Computed values

* (100)-oriented Ir$_{8}$Rh surface in I4/mmm, 16.2 Å film: HSE06 DOS near E$_{F}$ (about ±0.2 eV) 0.868 states/eV per atom
* (010)-oriented NbW$_{3}$Mo$_{8}$ surface in Cmmm, 14.1 Å film: r2SCAN+SOC DOS near E$_{F}$ (about ±0.2 eV) 0.683 states/eV per atom
* (100)-oriented Rb$_{3}$O$_{4}$F surface in I4/mmm, 8.1 Å film: PBEsol DOS near E$_{F}$ (about ±0.2 eV) 1.482 states/eV per atom
* (110)-oriented V$_{3}$Mo surface in Fm-3m, 4.2 Å film: HSE06 DOS near E$_{F}$ (about ±0.2 eV) 1.224 states/eV per atom
* (110)-oriented Ti$_{4}$Al$_{5}$ surface in I4/mmm, 12.2 Å film: PBEsol DOS near E$_{F}$ (about ±0.2 eV) 0.977 states/eV per atom
* (10-10)-oriented Sc$_{3}$NiAl$_{3}$Si$_{2}$ surface in P-62m, 22.7 Å film: r2SCAN DOS near E$_{F}$ (about ±0.2 eV) 0.388 states/eV per atom
* Ca5PdAg4 in P4/mmm, (101) surface, 7.1 Å film: HSE06 DOS near E$_{F}$ (about ±0.2 eV) 0.367 states/eV per atom
* PdNi4 in C2/m, (100) surface, 7.2 Å film: PBEsol+SOC DOS near E$_{F}$ (about ±0.2 eV) 1.738 states/eV per atom, highest spin magnetic moment among all atomic sites 0.746 μB, maximum on-site orbital magnetic moment (absolute value) 0.098 μB
* (001)-oriented PtBiS surface in P2$_{1}$3, 12.6 Å film: r2SCAN DOS near E$_{F}$ (about ±0.2 eV) 0.238 states/eV per atom
* Hf$_{2}$Au$_{3}$ in I4/mmm: HSE06 DOS near E$_{F}$ (about ±0.2 eV) 0.423 states/eV per atom
* (110)-oriented La$_{2}$IrPd surface in P4/mmm, 7.6 Å film: PBEsol DOS near E$_{F}$ (about ±0.2 eV) 0.543 states/eV per atom
* Ca3MgIn in Cmcm, (001) surface, 8.2 Å film: PBEsol DOS near E$_{F}$ (about ±0.2 eV) 0.771 states/eV per atom
* (11-20)-oriented ordered Ba$_{0.75}$Sr$_{0.25}$ surface in P-6m2, 4.3 Å film: HSE06 DOS near E$_{F}$ (about ±0.2 eV) 1.753 states/eV per atom
* Mg$_{4}$IrPtAl$_{2}$ in P-6m2: r2SCAN+SOC DOS near E$_{F}$ (about ±0.2 eV) 0.416 states/eV per atom
* (10-11)-oriented Ru surface, 6.1 Å film: HSEsol DOS near E$_{F}$ (about ±0.2 eV) 1.079 states/eV per atom
* (11-20)-oriented VNiGa surface in P-6m2, 4.1 Å film: r2SCAN DOS near E$_{F}$ (about ±0.2 eV) 1.361 states/eV per atom
* HfTi2AlN in Cmcm, (110) surface, 6.0 Å film: HSE06 DOS near E$_{F}$ (about ±0.2 eV) 0.696 states/eV per atom
* CaMg$_{2}$Cu$_{4}$ in I4/mmm: r2SCAN+rVV10 DOS near E$_{F}$ (about ±0.2 eV) 0.325 states/eV per atom
* TiMnIrZn, (110)-cut slab, about 8 Å thick, with Hf for the outermost Ti: r2SCAN DOS near E$_{F}$ (about ±0.2 eV) 0.413 states/eV per atom, electron spin polarization in an energy window around E$_{F}$ 8.42 %, highest spin magnetic moment among all atomic sites 3.645 μB
* Mg$_{3}$Si$_{2}$, (100)-cut slab, about 8 Å thick, with Zn for the outermost Mg: r2SCAN DOS near E$_{F}$ (about ±0.2 eV) 0.274 states/eV per atom
* (010)-oriented ScWO$_{4}$ surface in Cmmm, 6.9 Å film: PBEsol DOS near E$_{F}$ (about ±0.2 eV) 0.553 states/eV per atom
* (100)-oriented Ir$_{5}$Pt surface in Cmmm, 5.8 Å film: HSEsol DOS near E$_{F}$ (about ±0.2 eV) 0.995 states/eV per atom
* (010)-oriented CuZn$_{3}$Ga surface in Cmcm, 17.2 Å film: r2SCAN DOS near E$_{F}$ (about ±0.2 eV) 0.257 states/eV per atom
* ZrMo$_{2}$B$_{4}$ in Immm: HSE06 DOS near E$_{F}$ (about ±0.2 eV) 0.281 states/eV per atom
* (100)-oriented CaNiSi$_{3}$ surface in I4mm, 8.1 Å film: r2SCAN DOS near E$_{F}$ (about ±0.2 eV) 0.389 states/eV per atom
* Y$_{2}$PdAs$_{2}$ in P6$_{3}$mc: PBEsol DOS near E$_{F}$ (about ±0.2 eV) 0.208 states/eV per atom
* Ta2Nb5, (0001) film, about 13 Å thick ({111} on the underlying cubic axes), with Mo for the outermost Ta: WC DOS near E$_{F}$ (about ±0.2 eV) 1.167 states/eV per atom
* AgInSn3 in C2/m: LDA DOS near E$_{F}$ (about ±0.2 eV) 0.465 states/eV per atom
* (110)-oriented MgWRh$_{2}$ surface in P4/mmm, 6.1 Å film: HISS DOS near E$_{F}$ (about ±0.2 eV) 0.303 states/eV per atom
* SrCu3 in R-3m, (11-20) surface, 8.3 Å film: LDA (VWN) DOS near E$_{F}$ (about ±0.2 eV) 0.417 states/eV per atom
* (11-20)-oriented CrMo$_{2}$CN$_{2}$ surface in P-6m2, 8.5 Å film: HSE06 DOS near E$_{F}$ (about ±0.2 eV) 0.329 states/eV per atom
* CeCuAl in P-62m: rev-vdW-DF2 DOS near E$_{F}$ (about ±0.2 eV) 2.591 states/eV per atom, electron spin polarization in an energy window around E$_{F}$ 55.01 %, highest spin magnetic moment among all atomic sites 0.436 μB